Computed values

C4 Nb3 Zr1 in R-3m, no. 166
functional: r2SCAN+rVV10
r2SCAN full-QHA average linear CTE at 300 K: 6.8 ×10⁻⁶ K⁻¹
degree of cancellation of the positive thermal expansivity contribution by negative-γ phonon modes at T = 300 K (r2SCAN meta-GGA): 0.00 %

InSnO2 in R-3m
functional: r2SCAN+rVV10
r2SCAN full-QHA average linear CTE at 300 K: 9.5 ×10⁻⁶ K⁻¹
degree of cancellation of the positive thermal expansivity contribution by negative-γ phonon modes at T = 300 K (r2SCAN meta-GGA): 1 %

As1 Ge1 W1 in C2/m, no. 12
functional: DFT-r2SCAN
r2SCAN full-QHA average linear CTE at 300 K: 6.7 ×10⁻⁶ K⁻¹
degree of cancellation of the positive thermal expansivity contribution by negative-γ phonon modes at T = 300 K (r2SCAN meta-GGA): 0.00 %

ScNiZn in Cmcm
functional: DFT-r2SCAN
r2SCAN full-QHA average linear CTE at 300 K: 12.9 ×10⁻⁶ K⁻¹
degree of cancellation of the positive thermal expansivity contribution by negative-γ phonon modes at T = 300 K (r2SCAN meta-GGA): 0.00 %

calcite-type InBO3
functional: DFT-r2SCAN
r2SCAN full-QHA average linear CTE at 300 K: 5.0 ×10⁻⁶ K⁻¹
degree of cancellation of the positive thermal expansivity contribution by negative-γ phonon modes at T = 300 K (r2SCAN meta-GGA): 0.00 %
lowest principal thermal expansivity at 300 K from r²SCAN: 1.2 ×10⁻⁶ K⁻¹
r2SCAN linear thermal expansion coefficient (LTEC) along the direction of maximum expansion at 300 K: 12.3 ×10⁻⁶ K⁻¹

Ga3 Sr2 Zn5 in P4mm, no. 99
functional: DFT-r2SCAN
r2SCAN full-QHA average linear CTE at 300 K: 22.0 ×10⁻⁶ K⁻¹
degree of cancellation of the positive thermal expansivity contribution by negative-γ phonon modes at T = 300 K (r2SCAN meta-GGA): 0.00 %

BaMg2O3 in Immm
functional: DFT-r2SCAN
r2SCAN full-QHA average linear CTE at 300 K: 12.1 ×10⁻⁶ K⁻¹
degree of cancellation of the positive thermal expansivity contribution by negative-γ phonon modes at T = 300 K (r2SCAN meta-GGA): 0.00 %

Hf1 Rh2 Zr1 in Cmcm, no. 63
functional: DFT-r2SCAN
r2SCAN full-QHA average linear CTE at 300 K: 7.7 ×10⁻⁶ K⁻¹
degree of cancellation of the positive thermal expansivity contribution by negative-γ phonon modes at T = 300 K (r2SCAN meta-GGA): 0.00 %

B1 La1 Pt4 in P6/mmm, no. 191
functional: DFT-r2SCAN
r2SCAN full-QHA average linear CTE at 300 K: 10.4 ×10⁻⁶ K⁻¹
degree of cancellation of the positive thermal expansivity contribution by negative-γ phonon modes at T = 300 K (r2SCAN meta-GGA): 0.00 %

Ge1 Ta2 in Pnma, no. 62
functional: DFT-r2SCAN
r2SCAN full-QHA average linear CTE at 300 K: 6.8 ×10⁻⁶ K⁻¹
degree of cancellation of the positive thermal expansivity contribution by negative-γ phonon modes at T = 300 K (r2SCAN meta-GGA): 0.00 %

Sr2Hf7O16 in R-3
functional: DFT-r2SCAN
r2SCAN full-QHA average linear CTE at 300 K: 7.1 ×10⁻⁶ K⁻¹
degree of cancellation of the positive thermal expansivity contribution by negative-γ phonon modes at T = 300 K (r2SCAN meta-GGA): 0.00 %

LaBO3 in Pnma
functional: r2SCAN+rVV10
r2SCAN full-QHA average linear CTE at 300 K: 11.8 ×10⁻⁶ K⁻¹
degree of cancellation of the positive thermal expansivity contribution by negative-γ phonon modes at T = 300 K (r2SCAN meta-GGA): 0.00 %
lowest principal thermal expansivity at 300 K from r²SCAN: 5.7 ×10⁻⁶ K⁻¹
r2SCAN linear thermal expansion coefficient (LTEC) along the direction of maximum expansion at 300 K: 20.3 ×10⁻⁶ K⁻¹

Ti4SiN3 in P63/mmc
functional: DFT-r2SCAN
r2SCAN full-QHA average linear CTE at 300 K: 7.8 ×10⁻⁶ K⁻¹
degree of cancellation of the positive thermal expansivity contribution by negative-γ phonon modes at T = 300 K (r2SCAN meta-GGA): 0.00 %

Bi1 Na1 O6 Ti2 in R3, no. 146
functional: DFT-r2SCAN
r2SCAN full-QHA average linear CTE at 300 K: 10.3 ×10⁻⁶ K⁻¹
degree of cancellation of the positive thermal expansivity contribution by negative-γ phonon modes at T = 300 K (r2SCAN meta-GGA): 3 %

Sc3Se4 in C2/m
functional: DFT-r2SCAN
r2SCAN full-QHA average linear CTE at 300 K: 13.7 ×10⁻⁶ K⁻¹
degree of cancellation of the positive thermal expansivity contribution by negative-γ phonon modes at T = 300 K (r2SCAN meta-GGA): 0.00 %

Ba1 La2 O4 in Fd-3m, no. 227
functional: r2SCAN+rVV10
r2SCAN full-QHA average linear CTE at 300 K: 6.7 ×10⁻⁶ K⁻¹
degree of cancellation of the positive thermal expansivity contribution by negative-γ phonon modes at T = 300 K (r2SCAN meta-GGA): 18 %